Calculated properties

According to r2SCAN+U, Co2CrV3(PO4)6 [P1] has a 3p orbital population per P atom (occupied states) of 1.0, an occupied P 3p band center relative to the valence band maximum of -7.00 eV, a 2p orbital population per O atom (occupied states) of 5.0 and an occupied O 2p band center relative to the valence band maximum of -4.80 eV.

According to r²SCAN, Nb4VMo [P-3m1] has a main component V_zz of the EFG tensor at V of 0.29 ×10²¹ V/m², an EFG asymmetry parameter η at the V site of 0.00, a magnitude of the V quadrupole coupling constant of 0.367 MHz, a maximum vanadium nuclear quadrupole resonance (NQR) frequency of 0.079 MHz, a main component V_zz of the EFG tensor at Mo of -2.13 ×10²¹ V/m² and an EFG asymmetry parameter η at the Mo site of 0.00.